| crystal | symmetry | functional | V/N [Å^3/atom] |
|---|---|---|---|
| Hf4Cu4Ge2Si2Bi3Sb | Fmm2, orthorhombic | PET-OMat-S (machine-learned potential) | 19.3 |
| Ag4Cu intermetallic | R-3m, rhombohedral | EAM (force field) | 16.3 |
| ZrCaSiGeO7 | P1, triclinic | rigid-ion Morse (force field) | 13.1 |
| LaTl5Te4 (lanthanum thallium telluride) | C2/m, monoclinic | DFT (r2SCAN) | 38.4 |
| Pt3Bi4Te2 (platinum bismuth telluride) | P31m, trigonal | DFT (r2SCAN) | 27.0 |
| Fe2Pt3Ni | P4/mmm | DFT-PBEsol | 13.2 |
| PdAgZn2 intermetallic | P4/mmm, tetragonal | DFT-PBEsol | 14.5 |
| ZrSnO4 (zirconium tin oxide) | I-4m2, tetragonal | r2SCAN+D3(BJ)-ATM | 14.0 |